Within HSE06-D3(BJ)//r²SCAN+rVV10 with a ωB97M-V cluster correction, the reaction O-MoCl4* + H2S → O-MoCl3(SH)* + HCl (co-reactant's ligand exchange; following O-H* + MoCl5 → O-MoCl4* + HCl; the grafted Mo is bonded to one O of the surface) on alpha-cristobalite SiO<sub>2</sub> (101) surface, single silanol coverage 4.9 /nm² (1.63 nm² cell) (remark: r2SCAN+rVV10 missed its lab check on barriers) is found to have an activation barrier from the adsorbed state of 0.72 eV, a ΔE‡ measured from the infinitely separated reactants of 0.06 eV, a reverse activation energy from the adsorbed products of 0.46 eV and an E<sub>a</sub>,overall incl. desorption (largest energy increase from any state to a later one) of 0.74 eV.